r2SCAN+rVV10 gives CuIn$_{2}$Cl$_{4}$ (C2/m, No. 12) a formation energy from the elements of -0.94 eV atom⁻¹.
PET-MAD-S 1.6 (machine-learned potential) gives Na$_{2}$SnGeCl$_{6}$ (R3, No. 146) a formation energy from the elements of -1.45 eV atom⁻¹.
DFT-PBEsol gives MgScIrPt (F$\bar{4}$3m, No. 216) a formation energy from the elements of -0.85 eV atom⁻¹.
DFT (LDA) gives PtNiCuAl$_{3}$ (P4mm, No. 99) a formation energy from the elements of -0.63 eV atom⁻¹.
DFT-HSE06 predicts that CdAlF$_{6}$ (R$\bar{3}$, No. 148) (remark: doubtful: it includes the strain energy of another functional's geometry) has a formation energy from the elements of -2.49 eV atom⁻¹.
r2SCAN+D3(BJ) predicts that Zn$_{2}$GeSiSb$_{4}$ (I$\bar{4}$, No. 82) has a formation energy from the elements of -0.01 eV atom⁻¹.
rSCAN gives BaPd$_{2}$P$_{4}$ (I4/mmm, No. 139) (remark: doubtful: it includes the strain energy of another functional's geometry) a formation energy from the elements of -0.75 eV atom⁻¹.
r2SCAN+rVV10 gives Ge$_{2}$PtS$_{6}$ (C2/m, No. 12) a formation energy from the elements of -0.47 eV atom⁻¹.
OFR2 gives Mg$_{2}$Zr$_{2}$Hg (I4/mmm, No. 139) a formation energy from the elements of -0.09 eV atom⁻¹.
SevenNet-l3i5 (machine-learned potential) predicts that Ta4TiN5 (P-6m2) has a formation energy from the elements of -1.27 eV atom⁻¹.
vdW-DF-cx gives La$_{2}$Co$_{3}$Ge (R$\bar{3}$m, No. 166) (remark: doubtful: it includes the strain energy of another functional's geometry) a formation energy from the elements of -0.30 eV atom⁻¹.
r2SCAN+rVV10 predicts that Rb$_{4}$RhO$_{4}$ (C2/m, No. 12) has a formation energy from the elements of -1.33 eV atom⁻¹.
MS0 predicts that Mg$_{5}$CdPt$_{4}$Au$_{2}$ (I4/mmm, No. 139) has a formation energy from the elements of -0.72 eV atom⁻¹.
DFT-HSE06 gives RbPF$_{6}$ (C2/m, No. 12) (remark: doubtful: it includes the strain energy of another functional's geometry) a formation energy from the elements of -2.94 eV atom⁻¹.
DFT-r2SCAN predicts that Mg$_{2}$Zn$_{3}$S$_{5}$ (Imm2, No. 44) has a formation energy from the elements of -1.25 eV atom⁻¹.
optB88-vdW predicts that Zr$_{3}$Te (Pm$\bar{3}$m, No. 221) (remark: doubtful: it includes the strain energy of another functional's geometry) has a formation energy from the elements of -0.28 eV atom⁻¹.